Calculated properties

indium aluminum oxide InAlO3 (R-3); DFT (r2SCAN); Debye temperature derived from elastic moduli 615.6 K
Cs2Ge2O3 (R-3m); DFT (LDA); Debye temperature derived from elastic moduli 259.6 K